Calculated properties

trigonal ordered AlP0.5As0.5 (space group No. 156), (11-20) facet, 5.9 Å thick layer
functional: DFT-LDA
mean nearest-neighbour distance: 2.349 Å
distance between the top and bottom atomic planes of the slab: 4.423 Å
min. internuclear distance: 2.299 Å

orthorhombic AuCuSn2 (space group No. 44), (010) facet, 15.7 Å thick layer
functional: DFT-LDA
density of electronic states g(E) within roughly 0.2 eV on either side of the Fermi level: 0.494 states/eV per atom

hexagonal WPdGe (space group No. 189)
functional: DFT-LDA
density of electronic states g(E) within roughly 0.4 eV on either side of the Fermi level: 0.658 states/eV per atom

rhombohedral ZnSiPAs (space group No. 160), (11-20) facet, 7.8 Å thick layer
functional: GGA-PBE
surface energy γ: 0.45 J m⁻²

cubic Ag (space group No. 225), (001) facet, 8.1 Å thick layer
functional: GGA-PBE
density of electronic states g(E) within roughly 0.2 eV on either side of the Fermi level: 0.279 states/eV per atom

rhombohedral CoPd (space group No. 166), (10-10) facet, 4.6 Å thick layer
functional: PET-OMat-S (machine-learned potential)
surface energy γ: 1.65 J m⁻²

orthorhombic Fe6Co5Ni (space group No. 65)
functional: PET-OMat-S (machine-learned potential)
remark: without LO-TO splitting
maximum zone-center phonon frequency (no LO-TO splitting): 274 1/cm

alpha-Ga, (010) facet, 15.5 Å thick layer
functional: optB86b-vdW
remark: doubtful: it includes the strain energy of another functional's geometry
surface energy γ: 1.06 J m⁻²
experimental value: Ga (Cmce): mean surface energy 0.767 J/m² (283 to 293 K)